CuInBr₄ (C2/m), at 1 GPa by PBE+D3(BJ) -> average electron effective mass 0.36 m_0
Mo2Se3Te (P3m1), +1.6% biaxial strain in the (0001) plane, other dimensions held by rev-vdW-DF2 -> average electron effective mass 0.71 m_0
GeSi₂N₄ (R3m) by AM05 -> average electron effective mass 0.37 m_0
InGaSSe (R3m), -3% [11-20] uniaxial strain by PBE+D3(BJ) -> average electron effective mass 0.13 m_0
CsNC (Amm2) by r2SCAN+D4 -> average electron effective mass 0.68 m_0
WMo₃S₆Se₂ (Cm), at 4 GPa by GFN1-xTB (tight binding) (remark: doubtful) -> average electron effective mass 1.12 m_0
CuAlSSe (R3m) by DFT (LDA) (remark: doubtful: the gap is so narrow that the bands may be inverted) -> average electron effective mass 0.15 m_0
Na₃LiNb₄O₁₂ (C2), biaxially strained by -0.75% in the (001) plane by DFT-r2SCAN -> average electron effective mass 2.94 m_0
TiO₂ (P3₂21) by PBEsol+U -> average electron effective mass 1.41 m_0 [lab value: TiO2 (anatase, I41/amd): electron mass = 1 m_e (smallest effective mass, slightly oxygen-deficient)]
LiAgCO3 (Pm) by DFT-PBE -> average electron effective mass 0.73 m_0
In6CrO12 (R-3) by DFT-PBEsol (remark: doubtful) -> average electron effective mass 1.82 m_0
BiSbS₃ (C2), +3% biaxial strain in (001), no Poisson relaxation by DFT-PBEsol -> average electron effective mass 0.36 m_0
GeSi₇ (P-4m2), biaxially strained by -1% in the (001) plane by DFT-PBE -> average electron effective mass 0.38 m_0
Ca₂PbBr₆ (P-3m1) by DFT-PBEsol -> average electron effective mass 0.69 m_0
LaYNb₂O₈ (P2), biaxially strained by +0.75% in the (100) plane by DFT-PBEsol -> average electron effective mass 1.81 m_0
Mg₃Zn₂O₅ (C2/m), -3% [001] uniaxial strain by DFT-PBEsol -> average electron effective mass 0.29 m_0